Compound, Space group, System, Theory, Theoretical minimum vertical band gap [eV]
CBrN, Pmmn, under 1.5 GPa pressure, TASK, 6.322
Hf2SnSSe5, P3m1, -, evGW0@r2SCAN, 1.911